delafossite YCuO2 (R-3m), Si substituting for O, 1 in 14 by DFT (PBEsol) (remark: doubtful) → calculated max. energy gap near E_F 0.660 eV; vs measured: undoped YCuO2 (phase not stated): optical gap 3.5 eV
HfInMg₂ (P4/mmm), neutral Mg vacancy, 32-atom cell by HSE06 hybrid DFT → density of states N(E) averaged over approximately E_F ± 0.4 eV 0.386 states/eV per atom
AlGaN₂ (Pna2₁), (010) face, 15.7 Å film by HSE06 hybrid DFT → CBM depth below vacuum 2.72 eV
Cl₆Cs₂Th (Fm3̄m), (111) face, 12.3 Å film by HSEsol (remark: doubtful: it includes the strain energy of another functional's geometry) → surface energy per unit area 0.04 J m⁻²
Al₂As₃Ga₃N₃Sb (P31m), (101̄0) face, 5.1 Å film by HSEsol → VBM depth below vacuum 4.83 eV
Al₅Si (P6̄2m), (101̄0) face, 4.2 Å film by r2SCAN meta-GGA → calculated band gap E_g 0.00 eV
Ba₂NiZn (R3m) by SevenNet-0 (machine-learned potential) → K_0 15 GPa
Ag2HgGeSe3Te (Cm) by r2SCAN meta-GGA → volume 27.9 Å³/atom
Sc5Co2 (C2/c) by r2SCAN meta-GGA → density of states N(E) averaged over approximately E_F ± 0.4 eV 1.061 states/eV per atom
AuHf₄Ir (P4/mmm), (110) face, 6.8 Å film by HSE06 hybrid DFT → electron work function 3.85 eV
ADP (H₆NO₄P) (I4̄2d), Ge substitutional on P, 1 in 4 by rSCAN (remark: doubtful: it includes the strain energy of another functional's geometry) → ΔE_sub 4.90 eV
SeSn₃Te₂ (P3̄m1), (112̄0) face, 4.4 Å film by MACE-MPA-0 (machine-learned potential) → surface energy per unit area 0.12 J m⁻²
As₃Ca₃Hg₂P (Cm) by DFT (PBEsol) → density of states N(E) averaged over approximately E_F ± 0.4 eV 0.134 states/eV per atom, mixing energy relative to Ca₃Hg₂As₄ and Ca₃Hg₂P₄ in the C2/m structure 8.299 meV per atom
LaScSe₂ (R3̄m), (112̄0) face, 4.0 Å film by HSE06 hybrid DFT → calculated band gap E_g 0.00 eV
Nb₁₄SnZn (P4/mmm), neutral Nb vacancy (site 3 of 5), 32-atom cell, from the pure elements by DFT (PBEsol) → defect formation enthalpy ΔH_f 1.82 eV
CuPd₃Pt₂ (P4/mmm), (110) face, 3.9 Å film by PET-MAD-S 1.6 (machine-learned potential) → surface energy per unit area 1.90 J m⁻²